Calculated properties

SiO2 on Si(001), Si atom (bonded to 1 S at 2.05 Å and 3 Si at 2.30 to 2.41 Å; bonded to the added S; 0.7 Å into the Si from the interface) at a Si dangling bond (backed by three Si, a model of the Pb1 centre) with added S (charge -1; at the interface) in a stack
functional: r2SCAN ΔSCF on HSE06 geometries
remark: atoms' shifts narrowly missed their lab check; one small model of the interface; the frozen core made Si's shifts 12% too large in test molecules
XPS binding-energy shift of Si 2p from the same atom's defect-free value: -0.66 eV

SiO2 on Si3N4, Si atom (bonded to 3 O at 1.63 to 1.67 Å and 1 Si at 2.48 Å; 1.3 Å from the defect's centre; 5.3 Å into the amorphous SiO2 from the other interface) at an O vacancy (charge 0; 5.1 Å into the amorphous SiO2 from the interface) in a stack
functional: HSE06 ΔSCF
remark: atoms' shifts narrowly missed their lab check; one small model of the interface; the frozen core made Si's shifts 12% too large in test molecules; includes this model's interface dipole
core-level shift (CLS) of Si 2p from its mean binding energy inside the pristine (defect-free) amorphous Si3N4: 1.11 eV